Calculated properties

Q: What does r²SCAN give for Au2BeGeO4 [I-4]?
A: The ΔE_f is -1.12 eV/atom.

Q: What does revTPSS give for intermetallic MoAl [Pmma] (remark: doubtful: it includes the strain energy of another functional's geometry)?
A: The ΔE_f is -0.11 eV/atom.

Q: What does SOGGA11 give for W4SSe7 [P3m1] (remark: doubtful: it includes the strain energy of another functional's geometry)?
A: The ΔE_f is -0.27 eV/atom.

Q: What does optB88-vdW give for TiMoGe (titanium molybdenum germanide) [Pmmn] (remark: doubtful: it includes the strain energy of another functional's geometry)?
A: The ΔE_f is -0.33 eV/atom.

Task: estimate the LDA result for Sn2PbSi [R3m].
Answer: ΔE_f 0.19 eV/atom

Task: estimate the r2SCAN+rVV10 result for HfIr2Si2 (hafnium iridium silicide) [I4/mmm].
Answer: ΔE_f -0.90 eV/atom

Q: What does HSE06 give for CsRb2AuF4 (cesium rubidium gold fluoride) [Imm2]?
A: The ΔE_f is -2.09 eV/atom.

Q: What does r2SCAN+rVV10 give for intermetallic NbFe4Pd [F-43m]?
A: The ΔE_f is -0.07 eV/atom.

Q: What does BLYP give for BiPO4 [Cmcm] (remark: doubtful: it includes the strain energy of another functional's geometry)?
A: The ΔE_f is -1.88 eV/atom.
In experiments on BiPO4 (monoclinic, P21/c), the formation enthalpy is -1173 kJ/mol, or -2.026 eV/atom.

Task: estimate the MS-PBEl result for ZnMg6S2Se5 [R3m] (remark: doubtful: it includes the strain energy of another functional's geometry).
Answer: ΔE_f -1.25 eV/atom

Task: estimate the WC result for BP [P-6m2].
Answer: ΔE_f 0.74 eV/atom
Experiment gives BP (cubic, F-43m) a formation enthalpy of -29 kcal/mol (295 K, from violet phosphorus).

Q: What does SevenNet-0 (machine-learned potential) give for CaBaCO3F2 [P6_3/mmc]?
A: The ΔE_f is -2.88 eV/atom.